DFT results

IrSi (iridium monosilicide) (Pnma), Ir-rich by 0.2 at.%; PBEsol + dilute-defect thermodynamics (remark: the same calculation in r2SCAN missed its lab check on diffusion in compounds; the perfect crystal would probably distort at 0 K; a lower path may exist; the crystal distorts easily, so it may depend on the cell; may not be converged with the cell's size); Q_eff for Ir vacancy-mediated diffusion, ∥ b, 300 °C (E_f + Em) 5.77 eV; total effective activation energy Qb for diffusion parallel to the b axis by the Si antisite/vacancy defect pair at 300 °C, sum of formation and migration terms 10.18 eV; effective activation energy for divacancy-mediated diffusion along the b axis at 300 °C (formation + migration) 4.77 eV